Calculated properties

r2SCAN run on CoNiPt2 (space group P4/mmm) finished: unsigned on-site spin magnetic moment (Co, w/ SOC) = 2.18 μ_B, unsigned on-site spin magnetic moment (Ni, w/ SOC) = 0.94 μ_B, unsigned on-site spin magnetic moment (Pt, w/ SOC) = 0.38 μ_B, net μ_spin (SOC) = 3.67 μB per formula unit
r2SCAN run on Eu3O6U (space group R-3) finished: unsigned on-site spin magnetic moment (Eu, w/ SOC) = 6.40 μ_B, net μ_spin (SOC) = 19.94 μB per formula unit
r2SCAN run on EuIrAl4Si2 (space group P4/mmm) finished: unsigned on-site spin magnetic moment (Eu, w/ SOC) = 6.74 μ_B
r2SCAN run on ThTcAsN (space group P4/nmm) finished: unsigned on-site spin magnetic moment (Tc, w/ SOC) = 0.78 μ_B, net μ_spin (SOC) = 0.83 μB per formula unit
r2SCAN run on AmO6PdSr2 (space group P2_1/c) finished: unsigned on-site spin magnetic moment (Am, w/ SOC) = 4.23 μ_B, net μ_spin (SOC) = 4.83 μB per formula unit
r²SCAN+rVV10 run on MnPtSe4 (space group P2/m) finished: unsigned on-site spin magnetic moment (Mn, w/ SOC) = 3.27 μ_B
r2SCAN run on CuMnRhSn (space group F-43m) finished: unsigned on-site spin magnetic moment (Mn, w/ SOC) = 3.97 μ_B, unsigned on-site spin magnetic moment (Rh, w/ SOC) = 0.15 μ_B, net μ_spin (SOC) = 4.13 μB per formula unit
r²SCAN+U+rVV10 run on Br8Fe2PdTl (space group Cm) finished: unsigned on-site spin magnetic moment (Pd, w/ SOC) = 0.98 μ_B, net μ_spin (SOC) = 7.00 μB per formula unit
r²SCAN+rVV10 run on AgI4Pu (space group P2/m) finished: unsigned on-site spin magnetic moment (Pu, w/ SOC) = 4.74 μ_B
r2SCAN run on Cu2Se7U3 (space group P6_3) finished: unsigned on-site spin magnetic moment (U, w/ SOC) = 1.89 μ_B, net μ_spin (SOC) = 5.68 μB per formula unit
r²SCAN+rVV10 run on Cl6Cs2HgNb (space group C2/m) finished: unsigned on-site spin magnetic moment (Nb, w/ SOC) = 0.63 μ_B, net μ_spin (SOC) = 1.00 μB per formula unit
r2SCAN run on TiTe (space group Pnma) finished: unsigned on-site spin magnetic moment (Ti, w/ SOC) = 1.08 μ_B